When the tantalum tungsten sulfide Ta₃WS₆ (R3) (+2.4% uniaxial strain along [11-20], other dimensions held) is calculated with HSE06, the calculated energy gap is 0.0 eV.